crystal & symmetry & case & method & remark & result \\
\hline
α-quartz SiO2 & P3221 & C on O's site next to Mg on Si's site, in its lowest form at each charge & DD-r2SCAN & depends on the cell's size; the spin is unsure; not checked against measurements & charge-state transition level (+1/0) referenced to the VBM 5.97 eV; pressure derivative of the (+1/0) level position above the valence-band maximum 173 meV/GPa; d[E$_C$ − ε(+1/0)]/dP -44 meV/GPa \\
amorphous In-Zn oxide (In:Zn = 5:1) & - & O atom (bonded to 3 In; to 4 In without the defect; 3.45 Å from the defect) at an O vacancy holding one H (charge +1; as H on metal; the missing O was bonded to 2 In and 1 Zn; nearest metals Zn at 1.9 Å, In at 2.2 Å, In at 2.5 Å, Zn at 3.2 Å and In at 3.2 Å) & LAK on r2SCAN geometries & such values missed their lab check; a learned potential made the glass & oxygen-17 quadrupolar coupling C_Q 4.28 MHz \\
corundum (Al$_2$O$_3$) & - & Ru interstitial (Ru$_{\mathrm{i}}$), charge 0, spin 1, about S6 symmetry, nucleus: Al with 6 O at 1.85 to 2.01 Å, 2.81 Å from the atom with the most spin, mean of 6 alike & PBEsol on HSE06 geometries & the ground state is unsure & ²⁷Al quadrupolar coupling constant -1.82 MHz; atomic spin population (Voronoi partitioning) -0.002 electrons \\
O4 Si1 Zr1 & No. 141 & N incorporated on the O sublattice (N$_{\mathrm{O}}$), total spin moment of 0 μB in the +5 charge state and 1 μB in the +4 charge state, with a metastable structure in the +4 charge state & HSE06 & it has rearranged away from the named sites; the same atoms are lower as another defect; a lower electronic state was found; an unsure charge correction; one vibration describes it poorly; such values missed their lab check & Huang–Rhys factor in charge state +5, starting from the geometry of charge state +4 51; effective mode energy in charge state +5, one-dimensional +5/+4 configuration coordinate 68 meV; Huang–Rhys factor in charge state +4, starting from the geometry of charge state +5 6.0; effective mode energy in charge state +4, one-dimensional +5/+4 configuration coordinate 61 meV; emission bandwidth at 0 K for electron capture by a center of charge +5 0.41 eV \\
[Co(C$_2$HO$_4$)(H$_2$O)$_5$]²⁺ = [Co(C$_2$O$_4$)(H$_2$O)$_4$]⁺ + H$_2$O + H⁺ (aqueous) & - & ligand, in any protonation state: oxalate & r2SCAN-D4/SMD//B3LYP-D4 with no outer waters and a literature proton hydration energy & the same calculation in ωB97M-V/SMD missed its lab check; the method's mean absolute error on like measurements is 4.0 log units & acid ionization constant (pK_a) at 25 °C -12.0 \\
Cl-covered Ta(110) (4.9 Cl atoms per nm² on the terrace) & - & etch step *TaOCl2 + *Cl → TaOCl3(g) (the Ta is an adatom, and takes Cl from the terrace), 1.23 nm² slab cell & transition-state theory on rev-vdW-DF2//r2SCAN+rVV10 & not checked against measurements; a higher saddle may lie on the way; the products lie above the transition state & log10 k for crossing the barrier at 25 °C (k in s⁻¹) 3.9; log10 k for crossing the barrier at 250 °C (k in s⁻¹) 7.8; log10 k for crossing the barrier at 600 °C (k in s⁻¹) 9.9 \\
bare Rh(111) & - & ordered monolayer of the alcohol C4H10O (R-OH → RO* + ½ H2, R = butyl), 5.36 molecules per nm², 1 per cell & rev-vdW-DF2 & - & number of gauche defects in the chains 0 per cell; average number of bonds to the surface 2 per molecule; average adsorbate–substrate bond length d(O–Rh) 2.12 Å \\
aqueous cleavage of the Ti-N bond of Ti(NH2)3-NHTi(NH2)3 (a cluster model of a nitrogen-rich nitride of Ti) by HO2⁻ (keeping its O-O bond) & - & 3 added explicit waters, c(etchant) = 1 mol/L, via initial addition of the new group to the metal & LC-ωPBE-D3(BJ)/SMD//B3LYP-D4 & this method missed its lab check; the change with temperature is unreliable; the metal has fewer neighbors than in many solids, so may react far more easily than its film; the metal may hold too few waters; ωB97M-V's barriers on metals are below measured ones; forms with a further bridge, which can be much lower, were left out & log10 k (Eyring, per bond, k in s⁻¹, 80 °C, 1 M etchant) 6.0 \\
amorphous In-Ga-Zn oxide (In:Ga:Zn = 3:1:2) & - & O atom (bonded to 4 In; 3.16 Å from the defect) at an O vacancy holding two H (charge 0; as two H on metals; the missing O was bonded to 2 In, 1 Ga and 1 Zn; nearest metals In at 2.0 Å, In at 2.2 Å, Ga at 2.3 Å, Zn at 2.8 Å and Ga at 3.3 Å) & HSE06 on r2SCAN geometries & such values missed their lab check; a learned potential made the glass; includes a lasting rearrangement of the glass & oxygen-17 quadrupolar coupling C_Q 1.17 MHz \\
reaction Ir(MeCp)(cod)* → Ir(cod)* + (MeCp)* on Ir(211) precovered with 7.7 NH per nm² & - & 1.82 nm² cell, cod: 1,5-cyclooctadiene & harmonic transition-state theory on rev-vdW-DF2 & this method missed its lab check on clean surfaces' barriers; may be too fast, as any rise to the separated fragments isn't counted & lg(k$_{fwd}$/s⁻¹) at 200 °C 2.4; lg(k$_{fwd}$/s⁻¹) at 300 °C 3.6; lg(k$_{fwd}$/s⁻¹) at 400 °C 4.5 \\
surface-fluorinated monoclinic ZrO$_2$($\bar{1}$11) (F coverage: 18.0 atoms/nm²) & - & reaction Zr(C2H5)* + 3 F* → Zr vacancy + ZrF3(C2H5)(g) at a top Zr atom (originally bonded to 6 F; already out on the surface, 6.4 Å from its lattice site), on a reconstructed surface, cell area 1.33 nm² & HSE06-D3(BJ)//r2SCAN+rVV10 & not checked against measurements; includes a rearrangement of the surface; the surface has many rebuilt forms, and lower ones may exist; the surface is metastable, as it has a lower form & energy to desorb the etch product 2.36 eV \\
beta-Si$_3$N$_4$ & - & complex formed by Mg incorporated on the Si sublattice and B incorporated on the Si sublattice (Mg$_{\mathrm{Si}}$–B$_{\mathrm{Si}}$), charge 0, spin 1/2, about C1 symmetry, nucleus: Mg with 4 N at 1.90 to 2.06 Å, part of the defect, 2.06 Å from the atom with the most spin & DD-PBE0 on HSE06 geometries & the isotropic part lacks core polarization & A$_{iso}$(²⁵Mg) 2.12 MHz; anisotropic ²⁵Mg hyperfine coupling constant b (A∥ = a + 2b) -0.60 MHz \\
a-GaZnO (Ga:Zn = 1:5) & - & O atom (bonded to 1 Ga and 2 Zn; 3.84 Å from the defect) at an O vacancy holding two H (charge +2; as one H on metal and a hydroxyl; the missing O was bonded to 2 Ga and 1 Zn; nearest metals Ga at 1.7 Å, Zn at 2.0 Å, Ga at 2.9 Å, Zn at 3.0 Å and Ga at 3.3 Å) & r²SCAN & such values missed their lab check; a learned potential made the glass & oxygen-17 quadrupolar coupling C_Q 4.84 MHz; quadrupolar asymmetry parameter η$_Q$ 0.19 \\
a-InGaO (In:Ga = 2:1) & - & O atom (bonded to 3 In and 1 Ga; 3.11 Å from the defect) at an O vacancy (charge +2; the missing O was bonded to 2 In and 1 Ga; nearest metals Ga at 2.0 Å, In at 2.3 Å, In at 2.6 Å, Ga at 2.9 Å and Ga at 3.7 Å) & r²SCAN & not checked against measurements; a learned potential made the glass; without the cell's charged background, about 0.2 eV higher per unit of positive charge; with the core hole its sign may differ & ΔE$_B$(O 1s, initial state) with respect to the pristine-film O average 0.15 eV; defect-induced initial-state shift in the O 1s binding energy of the same atom 0.22 eV \\
Ge(111), with one H on each top Ge atom & - & etch step (*Ge)GeI3 + I(g) → *Ge• + GeI4(g) (I• breaking the last Ge-Ge back bond), 1.25 nm² cell & r2SCAN+rVV10 & other bonds change too & ZPVE correction to the activation barrier from the adsorbed state -0.01 eV \\
a-InZnO (In:Zn = 1:1) & - & In atom (bonded to 5 O at 2.08 to 2.19 Å), sample 5, generated by quenching, no defect introduced & HSE06 on r2SCAN geometries & such values missed their lab check, which had only other elements; a learned potential made the glass & ¹¹⁵In C_Q 185 MHz \\
surface step CH$_3$C(C)NCCHN(ads) → CH$_3$C(C)NC(ads) + HCN(ads) on Al/Co-terminated CoAl(110) with a preadsorbed I coverage of 2.2 nm⁻² & - & slab cell with a surface area of 0.91 nm² & r2SCAN+rVV10//rev-vdW-DF2 & the same calculation in rev-vdW-DF2 missed its lab check on clean surfaces' barriers; the barrier may be too high, as the path starts above the reactants' lowest state; the energy of spin polarization is rev-vdW-DF2's; the program warned about an electronic state; the slab's lower magnetic state isn't used & E$_a$ from the adsorbed reactant 1.52 eV; E$_{TS}$(covered) − E$_{TS}$(clean), both relative to the gas phase 0.15 eV \\
a-In–Ga–Zn–O with cation ratio In:Ga:Zn = 1:3:6 & - & O atom (bonded to 1 In, 1 Ga and 1 Zn; 2.72 Å from the defect) at an O vacancy (charge +2; the missing O was bonded to 1 In and 3 Zn; nearest metals Zn at 2.0 Å, Zn at 2.0 Å, In at 2.4 Å, Zn at 2.5 Å and Zn at 2.9 Å) & r²SCAN & such values missed their lab check; a learned potential made the glass & oxygen-17 quadrupolar coupling C_Q 4.11 MHz; quadrupolar asymmetry parameter η$_Q$ 0.50 \\
•Si≡O3 defect near the SiO$_2$/Si(110) interface & - & 4.3 Å into the amorphous SiO2 from interface 2, total charge 0, reaction: Si• + H2O → Si-OH + H & r2SCAN+rVV10 & one path at one site in one model; an end point may not be fully relaxed; the path dips below its end; not checked against measurements & E$_{FS}$ relative to neutral DB + H$_2$O(g) -0.78 eV \\
4H-SiC:O (P63mc, [O] = 1.3×10²¹ cm⁻³, 2.78% of Si sites) & - & ordered neutral dopant array, h-type site with 4 carbon neighbours, undoped r2SCAN cell, mirror (m) site symmetry, no spin-orbit coupling & TASK on r2SCAN geometries & not checked against measurements; another form is close in energy, and other methods may prefer it & VBM shift upon doping, with host-core alignment 0.075 eV; spectral weight retained by the valence band edge 80 %; O character of the VBM 7.3 %; energy of the minority-spin valence band edge relative to the majority-spin edge 0.063 eV; host-core-aligned shift of the conduction band minimum (CBM) with doping 0.176 eV; conduction-band-edge spectral weight after doping 87 % \\
single silver adatom supported on monolayer ZrS$_2$ in the 1T phase & - & - & rev-vdW-DF2 & the same calculation in r2SCAN+rVV10 missed its lab check on metal adatoms & ΔE$_{ads}$ from the free atom (negative = exothermic) -1.549 eV \\
W & Im-3m & O-O pair (interstitial O), 108-site supercell, 2.19 Å apart, sharing 2 host neighbours, each O beside 4 W & r²SCAN & - & V$_{rel}$(pair) − ΣV_rel(isolated defects) -1.0 Å^3; maximum host-atom displacement 0.28 Å; QTAIM atomic charge q(O) -1.26 e; shortest O-W interatomic distance 1.94 Å \\
diamond cubic Si & - & complex formed by Ga on a lattice site and Al on a lattice site (Ga$_{\mathrm{Si}}$–Al$_{\mathrm{Si}}$), total magnetic moment 1 μB for q = -1 and 0 μB for q = -2 & DD-r2SCAN & the pair isn't bound at some charges; such values missed their lab check & 0 K emission peak width (FWHM) for capture of a VBM hole by the -2 charge state 0.16 eV \\
CoCl$_2$(10$\bar{1}$4) carrying one additional CoCl$_2$ formula unit & - & reaction CoBr2* → CoBr2(g) at the added Co atom (originally bonded to 4 Cl), 1.49 nm² slab cell & HSE06-D3(BJ)//r2SCAN+rVV10 & not checked against measurements & energy to desorb the etch product 1.38 eV \\